{"formula": "GaIn₃Sb₄", "sg": "P-43m, cubic", "xc": "DFT (PBEsol)", "cell volume per atom [A^3/atom]": 33}
{"formula": "Pb₂FeMoLa₂", "sg": "P-4m2, tetragonal", "xc": "DFT (PBE)", "DOS near E_F (about ±0.2 eV) [states/eV per atom]": 1.361, "spin polarisation near the Fermi level [%]": -23.37, "largest single-site spin moment (m_max) [μB]": 2.334}
{"formula": "silicon carbide", "sg": "R-3m, rhombohedral", "xc": "GFN1-xTB (tight binding)", "theoretical E_gap [eV]": 1.0, "experiment": "SiC (4H, P63mc): band gap = 3.26 eV (300 K)"}
{"formula": "PtAu", "sg": "R-3m", "xc": "PET-MAD-S 1.6 (machine-learned potential)", "cell volume per atom [A^3/atom]": 16}